Simulation summary

r2SCAN meta-GGA predicts that substitutional N at the O site in low-density amorphous InGaZnO$_{4}$ (ρ = 4.75 g/cm³) (on O site, pre-defect bond distances to Ga/In/In = 1.81/2.05/2.21 Å, E$_{C}$ − E$_{F}$ = 0, w.r.t. ½N$_{2}$ and ½O$_{2}$) (remark: a learned potential made the glass; not checked against measurements, and a related check on crystals missed; one site in one model; may include the glass's own relaxation) has a formation energy in charge state +1 of 5.87 eV and a formation energy in charge state -1 of 3.76 eV.